rocksalt-structured MgO, epitaxial (001) film, -1% in-plane biaxial strain, I4/mmm symmetry, axes apc ≤ bpc
functional: PBEsol
remark: the same calculation in PBEsol on the r2SCAN+rVV10 structure missed its lab check
clamped-ion permittivity ε∞,a: 3.14
optical dielectric constant along the b axis: 3.14
ε∞ (E ∥ c): 3.18

KTaO3 perovskite, Amm2 phase, (001) film biaxially strained by +1%, pseudocubic setting with a ≤ b
functional: PBEsol
remark: the same calculation in PBEsol on the r2SCAN+rVV10 structure missed its lab check
clamped-ion permittivity ε∞,a: 5.29
optical dielectric constant along the b axis: 5.29
ε∞ (E ∥ c): 5.41